[DFT (PBEsol)] trigonal C2MoNZr2 (P-3m1) (remark: without LO-TO splitting): top zone-centre optical mode = 616 cm^-1
[r2SCAN meta-GGA] trigonal CdS3TeZn3 (P3m1), +0.75% uniaxial strain along [1-100] (remark: without LO-TO splitting): top zone-centre optical mode = 332 cm^-1
[r2SCAN meta-GGA] trigonal AlIn2N2P (P3m1) (remark: without LO-TO splitting): top zone-centre optical mode = 747 cm^-1
[r2SCAN meta-GGA] KLiCdS2 (P2/c) (remark: without LO-TO splitting): top zone-centre optical mode = 639 cm^-1
[r2SCAN meta-GGA] rhombohedral La4Sc intermetallic (R-3m), at 1.5 GPa (remark: without LO-TO splitting): top zone-centre optical mode = 152 cm^-1
[DFT (PBEsol)] tetragonal Ti2Ag intermetallic (I4/mmm), -0.5% uniaxial strain along [001] (remark: without LO-TO splitting): top zone-centre optical mode = 298 cm^-1
[PET-OMAD-S (machine-learned potential)] monoclinic lanthanum tantalum niobium selenide La2TaNbSe8 (C2) (remark: without LO-TO splitting): top zone-centre optical mode = 255 cm^-1
[r2SCAN meta-GGA] L21 AlCu2Ti, +1% biaxial strain in the (110) plane (remark: without LO-TO splitting): top zone-centre optical mode = 301 cm^-1